DFT results

Formula & Space group & System & Theory & Remark & Result \\
\hline
YTiAg4 & Cmmm, orthorhombic & - & SCAN & - & cell volume per atom 18.9 Å^3/atom \\
Cu2TeBr6 & R-3 & - & PET-OMat-S+D3(BJ) (machine-learned potential) & - & formation energy -0.54 eV per atom \\
Na2Pb2S3 & C2/m, monoclinic & uniaxially strained by +1.5% along [001] & PBEsol & - & εs 37.2 \\
CdMg2S2Se & R3m, rhombohedral & - & PET-OMAD-S (machine-learned potential) & - & GH 15.94 GPa; Young's modulus (Voigt–Reuss–Hill average) 43.48 GPa; elastic tensor component C11 76.17 GPa; elastic tensor component C12 44.85 GPa; elastic tensor component C13 38.57 GPa; elastic tensor component C33 82.92 GPa \\
Ba2CaSe3 & P-3m1, trigonal & - & PBEsol & - & directional harmonic mean hole mass ⟨1/mh*⟩⁻¹ 0.465 mₑ; GH 24.77 GPa; Young's modulus (Voigt–Reuss–Hill average) 62.45 GPa; elastic tensor component C11 72.46 GPa; elastic tensor component C12 24.63 GPa \\
CaBiS3 & C2/m, monoclinic & - & LDA & - & effective mass of electrons 0.48 mₑ \\
KGaSnSeS3 & P1, triclinic & - & SevenNet-l3i5 (machine-learned potential) & without LO-TO splitting & ω_max(Γ) 337 cm^-1 \\
Sc3GaN4 & C2/m, monoclinic & - & r2SCAN & - & crystallographic density Dx 4.952 g/cc; mean NN distance 2.193 Å; a 10.35 Å; unit-cell parameter b 3.135 Å; unit-cell edge length c 5.457 Å; angle β between the conventional lattice vectors a and c 99.10 deg \\
CuAl2AsS2 & I-4m2, tetragonal & - & N12 & - & elastic tensor component C13 64.20 GPa; elastic tensor component C33 111.8 GPa; elastic tensor component C44 47.75 GPa; Poisson's ratio (Hill) 0.300; longitudinal acoustic velocity (polycrystalline average) 6.011 km/s; polycrystalline shear wave velocity 3.210 km/s \\
TaWN & P31m, trigonal & lattice fixed to that of TaNbN & PBEsol & - & ρ(300 K) 66.2 μΩ·cm \\
Pd2In3 & P-3m1, trigonal & (0001)-plane biaxial strain: -0.8% & optB86b-vdW & - & DOS near EF (about ±0.2 eV) 0.302 states/eV per atom \\
KScMnCl6 & P312, trigonal & - & PBEsol & - & formation energy -1.81 eV per atom \\